Task: estimate the r2SCAN-D4//ωB97X-D3(BJ) result for the gas-phase formation of BBr₂SiH₃ and SiH₃Br from BBr₃ and Si₂H₆ by silylation (remark: not checked against measurements).
Answer: 298 K reaction enthalpy -4.7 kJ mol⁻¹

Q: What does ωB97M(2)//PBE0-D3(BJ) give for the gas-phase reaction SiBr4 + H2O → SiBr3(OH) + HBr?
A: The ΔH_298K for the reaction is -21.4 kJ mol⁻¹.